Simulation summary

* MgZn7Se8 [F-43m], Pd(i) center, chemically ordered alloy: r2SCAN with HSE06 band edges (remark: a lower state may be missing; less sure for a partly filled d or f shell; the host's gap may be too narrow) (+1/0) charge transition level above the VBM 0.77 eV, (+1/0) charge transition level below the CBM 1.73 eV
* 4H-carborundum, (Ge(Si)–Ti(Si)) defect complex, at the h site of Si and the k site of Si, spin moment 0 μB in charge state 0 and 1 μB in charge state -1: r²SCAN (remark: the pair isn't bound at some charges; one charge would lose its carrier to a band; this method missed its lab check) (0/-1) charge transition level above the VBM 2.74 eV, (0/-1) charge transition level below the CBM -0.13 eV
* c-elemental silicon, (As(Si)–S(Si)) defect complex, ground-state configuration in each charge state: r²SCAN (+1/0) charge transition level above the VBM 0.70 eV, shift per unit pressure of the (+1/0) defect level measured from the valence band edge, ET − EV -9 meV/GPa, pressure coefficient of the (+1/0) transition level relative to the conduction band, as depth below the CBM -9 meV/GPa
* wurtzite gallium mononitride, (Ca(Ga)–Fe(Ga)) defect complex, ground-state configuration in each charge state: HSE06 (remark: not checked against measurements) (0/-1) charge transition level above the VBM 0.78 eV, shift per unit pressure of the (0/-1) defect level measured from the valence band edge, ET − EV 9 meV/GPa, pressure coefficient of the (0/-1) transition level relative to the conduction band, as depth below the CBM 29 meV/GPa
* hafnium zirconate [Pc], Cr(Hf) center, net magnetization 3 μB (q = -1), 4 μB (q = -2): HSE06 (-1/-2) charge transition level above the VBM 4.21 eV, (-1/-2) charge transition level below the CBM 1.41 eV
* AlSb [F-43m], Rh on Al's site: r2SCAN+rVV10 with HSE06 band edges (remark: spin-orbit coupling matters here, and is left out; less sure for a partly filled d or f shell; a charge may not be stable) (+2/+1) charge transition level above the VBM 0.10 eV, (+2/+1) charge transition level below the CBM 1.65 eV
* GaAl3P4 [P-43m], Cl(P) center, chemically ordered alloy: HSE06 (remark: a less sure level; may be too deep; a charge may not be stable) (+2/+1) charge transition level above the VBM 1.73 eV, (+2/+1) charge transition level below the CBM 0.58 eV, (+1/0) charge transition level above the VBM 1.93 eV, (+1/0) charge transition level below the CBM 0.37 eV
* beta-Ga2O3 [C2/m], Al on Ga's site next to a vacancy of O, on the Ga site with 6 O neighbours at a mean 2.00 Å and the O site with 4 Ga neighbours at a mean 2.01 Å, net spin 0 μB at charge +2 and 1 μB at charge +1, in a metastable form at charge +1: DD-r2SCAN (remark: one charge is never the lowest (negative U); it has rearranged away from the named sites; the pair isn't bound at some charges) (+2/+1) charge transition level above the VBM 4.67 eV, (+2/+1) charge transition level below the CBM 0.87 eV
* B4 zinc monoxide, As(O) center, spin magnetic moments of 1 and 2 μB in charge states +2 and +1, respectively, metastable in charge state +2: DD-r2SCAN (remark: one charge is never the lowest (negative U); a lower electronic state was found) (+2/+1) charge transition level above the VBM 0.73 eV, (+2/+1) charge transition level below the CBM 2.62 eV
* hafnon (hafnium(IV) silicate), Cu(Hf) center, net magnetization 1 μB (q = -2), 0 μB (q = -3): HISS (remark: this method missed its lab check) (-2/-3) charge transition level above the VBM 5.93 eV, (-2/-3) charge transition level below the CBM 2.28 eV
* single Y adatom on a freestanding 1T-PtSe2 monolayer: r2SCAN+rVV10 (remark: such values missed their lab check) (+2/+1) charge transition level above the VBM -0.40 eV, (+2/+1) charge transition level below the CBM 1.97 eV, Fermi-level position of the +2/+1 charge-state transition, with the vacuum level as zero -6.35 eV
* hexagonal lanthanum(III) oxide [P-3m1], Cr(La) center, net magnetization 5 μB (q = -2), 4 μB (q = -3): HISS (remark: one charge is never the lowest (negative U); the spin is unsure; it has rearranged away from the named sites; this method missed its lab check) (-2/-3) charge transition level above the VBM 5.46 eV, (-2/-3) charge transition level below the CBM 0.43 eV
* β-Si3N4 [P63/m], P on Si's site next to a vacancy of N, on the N site with 3 Si neighbours at a mean 1.74 Å, net spin 1 μB at charge -1 and 0 μB at charge -2: HISS (remark: one charge is never the lowest (negative U); this method missed its lab check) (-1/-2) charge transition level above the VBM 4.80 eV, (-1/-2) charge transition level below the CBM 1.82 eV
* an extra Ti atom in amorphous AlN, mean over cells' lowest sites: HSE06 on r2SCAN geometries (remark: not checked against measurements; a learned potential made the glass; charge or spin leaves the guest in some cells) (+4/+3) charge transition level above the VBM 1.32 eV, (+3/+2) charge transition level above the VBM 1.35 eV
* C [Fd-3m], W on C's site, net spin 1 μB at charge -1 and 0 μB at charge -2, in a metastable form at charge -1: HSE06 (-1/-2) charge transition level above the VBM 3.28 eV, (-1/-2) charge transition level below the CBM 2.02 eV
* MgZn3Se4 [P-43m], vanadium (V, which isn't a vacancy) on Mg's site, an ordered alloy: r2SCAN with HSE06 band edges (remark: less sure for a partly filled d or f shell; the host's gap may be too narrow; this method missed its lab check) (+1/0) charge transition level above the VBM 1.69 eV, (+1/0) charge transition level below the CBM 0.95 eV